DFT results

monoclinic HfO2 [P21/c], interstitial C, net spin 1 μB at charge -3 and 0 μB at charge -4, in a metastable form at charge -3
functional: HSE
remark: one charge is never the lowest (negative U); the same atoms are lower as another defect; such barriers missed their lab check, and real ones can be far lower
classical capture barrier from the configuration-coordinate curves (electron capture at charge -3): 0.04 eV
Marcus capture barrier (electron capture at charge -3): 0.06 eV